1. rhombohedral Ge4S3Te (R3m): PET-OMAD-S (machine-learned potential) volume 23.3 Å³ per atom